DFT results

Q: What does DFT-r2SCAN give for an O atom (bonded to 1 Ga and 2 Zn; 2.88 Å from the defect) at interstitial H (charge +1; as a hydroxyl; nearest metals Zn at 2.6 Å, In at 2.6 Å, In at 2.7 Å, Zn at 2.9 Å and Zn at 3.1 Å) in amorphous InGaZnO4 of low density (5.24 g/cm³) (remark: not checked against measurements; a learned potential made the glass; without the cell's charged background, about 0.2 eV higher per unit of positive charge; with the core hole its sign may differ)?
A: The initial-state O 1s core-level binding energy shift relative to the O average in the defect-free film is -0.24 eV and the defect-induced initial-state shift in the O 1s binding energy of the same atom is 0.12 eV.

Q: What does HSE06-D3(BJ)//r2SCAN+rVV10 give for the reaction O-Hf(NEtMe)3* + H2S → O-Hf(NEtMe)2(SH)* + HNEtMe (co-reactant's ligand exchange; following O-H* + Hf(NEtMe)4 → O-Hf(NEtMe)3* + HNEtMe; the grafted Hf is bonded to one O and one OH of the surface) on low-cristobalite SiO2(101) with 4.9 single silanol groups per square nanometre (1.63 nm² surface cell) (remark: not checked against measurements)?
A: The binding energy before reaction (negative if bound) is -0.51 eV, the reaction energy after desorption of the gaseous product, relative to the separated reactants is -0.29 eV, the energy of the separated products relative to the separated reactants, at the best site found is -0.57 eV, the ΔE_rxn from the separated reactants to the adsorbed products, prior to desorption is -0.76 eV and the E_des of the gaseous product is 0.46 eV.